Relaxed structures from a DFT study of the aqueous cleavage of the In-N bond of In(OH)2(H2O)-NH2 (a cluster model of InN) by HBr; 3 further explicit waters, its parts already together

They can include metastable forms and fragments. Learned potentials proposed many of the starting structures.

An intermediate (1 Br, 13 H, 1 In, 1 N and 6 O atoms, singlet), relaxed in B3LYP-D4 in a continuum of water:
22
pbc="F F F"
O -3.285 0.777 0.257
In 0.348 0.003 0.823
O 0.628 -1.831 -2.388
O -0.943 1.67 1.028
N 2.242 1.279 0.976
Br 0.312 -0.731 3.382
O -1.546 -1.265 0.26
O 0.283 0.656 -1.431
O 1.462 -1.643 0.09
H -3.505 1.164 -0.603
H 1.371 -1.988 -2.99
H -0.966 1.953 1.954
H -2.308 -0.634 0.147
H 3.051 0.724 1.269
H 2.137 2.041 1.651
H 2.477 1.704 0.075
H 1.007 -1.902 -1.457
H -1.419 -1.692 -0.603
H -2.439 1.241 0.555
H 0.352 -0.169 -1.983
H -0.566 1.065 -1.662
H 1.308 -2.419 0.649

The products' complex (1 Br, 13 H, 1 In, 1 N and 6 O atoms, singlet), relaxed in B3LYP-D4 in a continuum of water:
22
pbc="F F F"
O -0.099 0.561 -1.921
In 1.199 0.727 -0.279
O 0.394 1.545 1.474
O 2.898 -0.488 -0.198
N -2.259 1.111 1.471
Br 2.448 2.953 -1.089
O 1.98 -2.945 -0.51
O -2.205 -0.539 -0.835
O 0.119 -1.204 0.493
H -0.153 1.404 -2.395
H -2.545 0.617 2.323
H 3.615 -0.101 -0.723
H -2.805 1.975 1.392
H -2.436 0.507 0.642
H -1.21 1.336 1.51
H 0.628 2.484 1.538
H 2.477 -2.078 -0.438
H 2.39 -3.533 0.141
H -1.502 -0.081 -1.393
H -2.782 -1.027 -1.44
H 0.621 -1.987 0.157
H -0.774 -1.235 0.08

The reactants' complex (1 Br, 13 H, 1 In, 1 N and 6 O atoms, singlet), relaxed in B3LYP-D4 in a continuum of water:
22
pbc="F F F"
O -0.683 -1.091 -1.263
In -0.262 0.134 0.68
O 0.372 0.882 2.518
O 0.872 -1.867 1.086
N -2.043 -0.955 1.531
Br 2.365 -2.286 -1.844
O 1.695 0.65 -0.406
O -1.27 1.683 -0.337
O 0.622 2.552 -1.957
H 0.134 -1.511 -1.626
H 1.132 1.467 2.385
H 1.429 -2.159 0.325
H 1.487 -1.761 1.831
H -2.911 -0.434 1.377
H -1.951 -1.098 2.54
H -2.163 -1.877 1.102
H 1.461 1.343 -1.086
H 2.05 -0.118 -0.911
H -1.557 2.358 0.296
H 0.414 2.281 -2.864
H -0.189 2.311 -1.41
H -1.003 -0.503 -1.967
